First-principles data

Formula, System, Theory, Remark, Result
Si₄O₅N₂ layer on Si(001), "Si dangling bond (backed by three Si, a model of the Pb1 centre) near the interface, 1.0 Å into the Si from interface 2, total charge +1, reaction: Si-H → H in one of that atom's back bonds", r2SCAN meta-GGA, "one path at one site in one model; the bonds that change differ from those named; only H's modes are counted, with one too many at the saddle; the same calculation in HSE06 missed its lab check", zero-point correction to the forward barrier (with hydrogen) -0.035 eV; zero-point correction to the forward barrier (with deuterium) -0.025 eV; zero-point correction to the reverse barrier (with hydrogen) -0.043 eV; zero-point correction to the reverse barrier (with deuterium) -0.030 eV; zero-point correction to the reaction energy (with hydrogen) 0.008 eV; zero-point correction to the reaction energy (with deuterium) 0.005 eV
reaction Ru(Me-amd)2(CO)2* + H* → Ru(Me-amd)(CO)2* + HMe-amd* on Ru(0001), "HMe-amd: N,N'-dimethylacetamidine, Me-amd: N,N'-dimethylacetamidinate", rev-vdW-DF2, "the saddle is only one stage's, and another may be higher; the barrier may be far too high, as the path may not begin at the reactant's lowest pose; DFT didn't follow the whole path", zero-point correction to the forward barrier -0.15 eV
non-defect Al-O bond near the interface of a-Si₃N₄ covered by a-Al₂O₃, "1.1 Å into the amorphous Al2O3 from interface 1, total charge 0, reaction: Al-O + H2 → Al-H + H-O", r2SCAN meta-GGA, "one path at one site in one model; only H's modes are counted, with one too many at the saddle; not checked against measurements", zero-point correction to the forward barrier (with hydrogen) 0.055 eV; zero-point correction to the forward barrier (with deuterium) 0.039 eV; zero-point correction to the reverse barrier (with hydrogen) -0.042 eV; zero-point correction to the reverse barrier (with deuterium) -0.029 eV; zero-point correction to the reaction energy (with hydrogen) 0.097 eV; zero-point correction to the reaction energy (with deuterium) 0.069 eV
"threefold-coordinated Ga atom with one dangling bond and three N neighbours, near the interface between SiO₂ and the polar faces of Al₀.₂₅Ga₀.₇₅N", "0.6 Å into the Al0.25Ga0.75N from interface 1, the metal face, (0001), of Al0.25Ga0.75N against SiO2, total charge 0, reaction: among the atoms of Ga• + H2O, a step that breaks Ga-O and O-H and forms Al-O, Ga-H, Ga-O and Ga-O", r2SCAN meta-GGA, "one path at one site in one model; a more direct path may be much lower; may include a change elsewhere in the stack; the reactants have a lower arrangement; the products have a lower arrangement; only H's modes are counted, with one too many at the saddle; not checked against measurements", zero-point correction to the forward barrier (with hydrogen) -0.218 eV; zero-point correction to the forward barrier (with deuterium) -0.155 eV; zero-point correction to the reverse barrier (with hydrogen) -0.011 eV; zero-point correction to the reverse barrier (with deuterium) -0.007 eV; zero-point correction to the reaction energy (with hydrogen) -0.208 eV; zero-point correction to the reaction energy (with deuterium) -0.147 eV